At the r2SCAN level, interstitial Cd in amorphous SiO<sub>2</sub> (charge state +2, averaged over the lowest-energy site in each cell) (remark: this method missed its lab check; a learned potential made the glass) shows a distance from Cd to its nearest atom of 2.26 Å.
According to rev-vdW-DF2, single Sb atom on freestanding pristine monolayer 1H-NbS<sub>2</sub> (TS for passing through the sheet) has a distance from the sheet's mid-plane of 0.00 Å, a Bader charge of Sb of 0.66 e, a Hirshfeld moment of Sb of 0.00 μB, a net spin moment of 0 μB, a shortest Sb-S distance of 2.41 Å and a shortest Sb-Nb distance of 2.54 Å.
At the detailed balance with unit sticking on rev-vdW-DF2 level, Al(CH3)Cl2 adsorbed on Al/Ni-terminated NiAl(110) (remark: this method missed its lab check on binding energies) shows a log10 of the desorption rate constant in s⁻¹ (200 °C) of 1.4, a log10 of the desorption rate constant in s⁻¹ (300 °C) of 4.1 and a log10 of the desorption rate constant in s⁻¹ (400 °C) of 6.0.
According to HSE06, Ni on Ti's site in anatase TiO2 (I41/amd) (in its lowest form at each charge) (remark: the supercell may bias an open shell's anisotropy; not checked against measurements) has a change in formation energy at a hydrostatic volume change of -1.5% (charge -2, Fermi level at the valence band top) of 52 meV, a change in formation energy at -2% biaxial strain in the (001) plane (charge -2, Fermi level at the valence band top) of 354 meV and a change in formation energy at -1% strain under uniaxial stress along [100] (charge -2, Fermi level at the valence band top) of 77 meV.
According to HSE06, interstitial Ta in diamond cubic Si (Fd-3m) (charge 0, spin 1/2, about C3v symmetry, nucleus: Si with 4 Si at 2.34 to 2.35 Å, 4.53 Å from the atom with the most spin, mean of 3 alike) (remark: sensitive to the k-mesh) has a net spin on the atom (in its Voronoi cell) of 0.006 electrons, a net s spin on the atom (in its PAW sphere) of 0.002 electrons and a net p spin on the atom (in its PAW sphere) of 0.002 electrons.
At the DD-PBE0 on HSE06 geometries level, an oxygen divacancy (V<sub>O</sub>–V<sub>O</sub>) in HfO<sub>4</sub>Si (#141) (defect charge -1, electron spin 1/2, point symmetry ~C1) (remark: this charge is never the stable one) shows a net spin on all the Hf atoms of 0.54 electrons, a net spin on all the O atoms of 0.26 electrons and a net spin on all the Si atoms of 0.20 electrons.
According to HSE06 on r2SCAN geometries, an O atom (bonded to 2 In and 1 Ga; 2.91 Å from the defect) at interstitial H (charge +1; as a hydroxyl; nearest metals Ga at 2.4 Å, In at 2.7 Å, In at 2.7 Å, Ga at 3.0 Å and Zn at 3.3 Å) in a-In–Ga–Zn–O with cation ratio In:Ga:Zn = 1:3:2 (remark: such values missed their lab check; a learned potential made the glass) has a quadrupole coupling C_Q of ¹⁷O of 5.34 MHz.
At the CCSD(T)//ωB97X-D3(BJ) level, gaseous HfF2(OH)2 (name: difluorodihydroxohafnium) (remark: not checked against measurements) shows a vertical ionization energy of 12.35 eV and an adiabatic ionization energy of 11.60 eV.
According to r2SCAN, an O atom (bonded to 4 In; 2.83 Å from the defect) at an O vacancy (charge 0; the missing O was bonded to 3 In and 1 Ga; nearest metals Ga at 1.6 Å, In at 1.9 Å, In at 2.4 Å, In at 2.5 Å and In at 3.7 Å) in amorphous In-Ga mixed oxide with a molar In-to-Ga ratio of 3:1 (remark: such values missed their lab check; a learned potential made the glass) has a quadrupole coupling C_Q of ¹⁷O of -3.01 MHz and a field-gradient asymmetry η of 0.69.
According to r2SCAN+rVV10, the reaction GaCl* + 2 F* → Ga vacancy + GaF2Cl(g) at a top Ga atom (originally bonded to 5 F) on GaF<sub>3</sub> in amorphous form (lateral cell area of 1.39 nm²) (remark: not checked against measurements; one site of one small amorphous model) has a desorption energy of the etch product of 3.04 eV.
According to r2SCAN+rVV10//rev-vdW-DF2, the reaction RuCl2* → RuCl* + Cl* on Ru(0001) (remark: this method puts whole depositions too far uphill) has a reaction energy (each species adsorbed separately) of -0.29 eV.
At the PBEsol ΔSCF on r2SCAN+rVV10 geometries level, a C atom (in C6H15HfO3; bonded to H, O and 2 C; one of 2 alike) of the adsorbed product of the step O-Hf(OiPr)3* + H2O → O-Hf(OH)(OiPr)2* + iPrOH (earlier: Hf(OiPr)4 monomer binds at O-H and loses OiPr as iPrOH) on α-cristobalite SiO<sub>2</sub>(101) surface with 4.9 single silanol groups per nm² (adsorbate coverage of 0.61 per nm²) (remark: its lab check passed, but had no case like this; the product may have lower forms) shows a core-level C 1s binding energy (from the vacuum level of the adsorbate-free surface, calibrated to one measured line) of 292.01 eV.